Computed values

Task: estimate the PBEsol result for a sheet of Sc3Sb3Se2STe6 (remark: doubtful: the cell and its end members may not have kept one structure).
Answer: mixing enthalpy ΔH_mix with respect to ScSbSeTe₂ and ScSbSTe₂ in the same 2D structure 0.805 meV/atom